MgHgO2 [R-3m] | r2SCAN+rVV10 | ρ 8.12 g/cm³ | cohesive energy 3.80 eV atom⁻¹
Ni2AlZr2N5 [C2/m] | r2SCAN meta-GGA | ρ 6.38 g/cm³ | E_hull (compound itself excluded from the hull) 153 meV/atom | cohesive energy 5.84 eV atom⁻¹
Rb2NaCrF6 [Fm-3m] | r2SCAN+U | ρ 4.04 g/cm³ | E_hull (compound itself excluded from the hull) -57 meV/atom
Ba3SrO3 [Pm-3m] | r2SCAN meta-GGA | ρ 5.58 g/cm³ | E_hull (compound itself excluded from the hull) 135 meV/atom | cohesive energy 4.65 eV atom⁻¹ | Fermi-level density of states 0.30 per eV per atom
famatinite Cu3SbS4 [I-42m] | r2SCAN+rVV10 | ρ 4.78 g/cm³ | cohesive energy 3.75 eV atom⁻¹ | Fermi-level density of states 0.124 per eV per atom [experimental value: density = 4.687 g/cm³ (famatinite, 299 K, X-ray density)]
AgV2O5 [P-1] | r2SCAN+U | ρ 5.08 g/cm³ | E_hull (compound itself excluded from the hull) -4 meV/atom
Cu3FeRh4O9 [P-6m2] | r2SCAN+U+rVV10 | ρ 6.83 g/cm³ | E_hull (compound itself excluded from the hull) 29 meV/atom
InRuO3 [R32] | r2SCAN meta-GGA | ρ 7.55 g/cm³ | E_hull (compound itself excluded from the hull) 172 meV/atom | cohesive energy 4.73 eV atom⁻¹
chalcopyrite CuFeSe2 | r2SCAN meta-GGA | ρ 5.46 g/cm³ | E_hull (compound itself excluded from the hull) 29 meV/atom | cohesive energy 3.76 eV atom⁻¹ [experimental value: density = 5.45 g/cm³ (eskebornite, X-ray density)]
MnCoNi2Al2 [P4/mmm] | r2SCAN meta-GGA | ρ 6.65 g/cm³ | E_hull (compound itself excluded from the hull) 69 meV/atom | cohesive energy 4.56 eV atom⁻¹ | Fermi-level density of states 0.38 per eV per atom
Hg2CuTi-type Mn2NiSb | r2SCAN meta-GGA | ρ 8.15 g/cm³ | cohesive energy 3.48 eV atom⁻¹ | Fermi-level density of states 0.344 per eV per atom
BaCrHfO6 [P-1], no spin | r2SCAN meta-GGA | ρ 5.94 g/cm³ | cohesive energy 6.14 eV atom⁻¹
AgCdGaTe3 [Cm] | r2SCAN+rVV10 | ρ 5.88 g/cm³ | E_hull (compound itself excluded from the hull) 22 meV/atom | cohesive energy 2.86 eV atom⁻¹
Mn3Ni2Be20Al5 [I-4m2] | r2SCAN meta-GGA | ρ 3.58 g/cm³ | E_hull (compound itself excluded from the hull) -17 meV/atom | cohesive energy 4.01 eV atom⁻¹ | Fermi-level density of states 0.28 per eV per atom
KYGe2 [Cmcm], no spin | r2SCAN meta-GGA | ρ 4.11 g/cm³ | cohesive energy 3.77 eV atom⁻¹ | Fermi-level density of states 0.174 per eV per atom
Cs3Cu2O5 [Cmcm] | r2SCAN+U | ρ 3.98 g/cm³ | E_hull (compound itself excluded from the hull) 150 meV/atom
Au2O3Se3S [P1] | r2SCAN+rVV10 | ρ 6.60 g/cm³ | E_hull (compound itself excluded from the hull) -8 meV/atom | cohesive energy 3.60 eV atom⁻¹
Li3Ni2Fe3O8 [P4332] | r2SCAN+U | ρ 4.97 g/cm³ | E_hull (compound itself excluded from the hull) 14 meV/atom
Ti2W8Mn5 [P4_2/mnm] | r2SCAN meta-GGA | ρ 13.80 g/cm³ | E_hull (compound itself excluded from the hull) 92 meV/atom | cohesive energy 5.92 eV atom⁻¹ | Fermi-level density of states 0.74 per eV per atom
Y3ScSi3 [Cc] | r2SCAN meta-GGA | ρ 4.19 g/cm³ | E_hull (compound itself excluded from the hull) 21 meV/atom | cohesive energy 5.17 eV atom⁻¹ | Fermi-level density of states 0.70 per eV per atom
Ba3MoS6 [P2_1/c] | r2SCAN meta-GGA | ρ 3.98 g/cm³ | E_hull (compound itself excluded from the hull) 80 meV/atom | cohesive energy 4.63 eV atom⁻¹
NiPd6InTe [P4/mmm] | r2SCAN meta-GGA | ρ 10.48 g/cm³ | E_hull (compound itself excluded from the hull) 36 meV/atom | cohesive energy 4.09 eV atom⁻¹ | Fermi-level density of states 0.29 per eV per atom
Nb7Ge [P4/nmm] | r2SCAN meta-GGA | ρ 8.50 g/cm³ | E_hull (compound itself excluded from the hull) 66 meV/atom | cohesive energy 6.24 eV atom⁻¹ | Fermi-level density of states 1.03 per eV per atom
NiAl3Ge3 [P-3m1] | r2SCAN meta-GGA | ρ 4.45 g/cm³ | E_hull (compound itself excluded from the hull) 45 meV/atom | cohesive energy 4.06 eV atom⁻¹ | Fermi-level density of states 0.16 per eV per atom
LiNbCrB6 [P63/mmc], no spin | r2SCAN meta-GGA | ρ 4.86 g/cm³ | cohesive energy 5.89 eV atom⁻¹ | Fermi-level density of states 0.073 per eV per atom
ordered Mg0.75Zn0.25O [Pm-3m] | r2SCAN meta-GGA | ρ 4.46 g/cm³ | E_hull (compound itself excluded from the hull) 22 meV/atom | cohesive energy 4.86 eV atom⁻¹
Au2Hf2O5 [P21/c] | r2SCAN+rVV10 | ρ 12.30 g/cm³ | E_hull (compound itself excluded from the hull) 112 meV/atom | cohesive energy 6.41 eV atom⁻¹ | Fermi-level density of states 0.14 per eV per atom
ScFeC2 [P4/nmm] | r2SCAN meta-GGA | ρ 5.01 g/cm³ | E_hull (compound itself excluded from the hull) 38 meV/atom | cohesive energy 6.27 eV atom⁻¹ | Fermi-level density of states 0.27 per eV per atom
PrCo2As2 [I4/mmm] | r2SCAN meta-GGA | ρ 8.08 g/cm³ | E_hull (compound itself excluded from the hull) 65 meV/atom | Fermi-level density of states 0.42 per eV per atom
LaScC2 [C2/m] | r2SCAN+rVV10 | ρ 5.03 g/cm³ | E_hull (compound itself excluded from the hull) 29 meV/atom | cohesive energy 6.40 eV atom⁻¹ | Fermi-level density of states 0.43 per eV per atom
BiNbSbSe6 [P1] | r2SCAN+rVV10 | ρ 6.20 g/cm³ | E_hull (compound itself excluded from the hull) 75 meV/atom | cohesive energy 3.63 eV atom⁻¹ | Fermi-level density of states 0.10 per eV per atom
ZnNiSb2S5 [Cm] | r2SCAN+rVV10 | ρ 4.42 g/cm³ | E_hull (compound itself excluded from the hull) 119 meV/atom | cohesive energy 3.45 eV atom⁻¹